Simulation summary

When bcc Mo Σ5 (001) twist grain boundary containing Bi (segregation site: most compressed Mo, boundary area per solute atom = 0.99 nm²) is calculated with r2SCAN (remark: this method missed its lab check), the segregation energy from a substitutional site in bulk Mo (negative if bound) is -0.44 eV.